DFT results

At the r²SCAN level, Nb (niobium) (Im-3m, cubic) (under (110)[1-10] shear, all other stress components relaxed) shows a bond length d of the most stretched Nb–Nb pair at a shear strain of 0% of 3.303 Å, a bond length d of the most stretched Nb–Nb pair at a shear strain of 1.4% of 3.326 Å and a bond length d of the most stretched Nb–Nb pair at a shear strain of 3.5% of 3.359 Å.